NbScS₄ (P2/m, No. 10), nanosheet, number of layers: 2
functional: rev-vdW-DF2
density of electronic states g(E) within roughly 0.2 eV on either side of the Fermi level: 0.117 states/eV per atom

FeCrTe₂ (Imm2, No. 44), (010) face, 5.7 Å thick
functional: AM05
magnetization M: 1.8 μB/atom

copper, (311) face, 10.7 Å thick
functional: DFT (PBEsol)
calculated E_gap: 0.0 eV
expt.: bulk Cu (Fm-3m): band gap = 0 eV (a metal, no gap)

InAl2Sb3 (Imm2), (010) surface, 6.7 Å film
functional: PBE+D3(BJ)
remark: doubtful: it includes the strain energy of another functional's geometry
E_surf: 0.8 J m⁻²

NaH (Fm-3m), (110) surface, 6.8 Å film
functional: revPBE+D3
ionisation energy: 4.4 eV

Sn₄Ti₄AsSe₁₅ (P3m1, No. 156)
functional: PBE+D3(BJ)
calculated energy gap between occupied and unoccupied states: 0.000 eV

ordered Sb₂S₁.₅Te₁.₅ (C2/m, No. 12)
functional: DFT-LDA
ΔEf: -0.2 eV atom⁻¹

ordered Ga₀.₆Al₀.₂In₀.₂As₀.₂Sb₀.₈ (Cm, No. 8)
functional: r2SCAN meta-GGA
electron effective mass m*: 0.04 m_0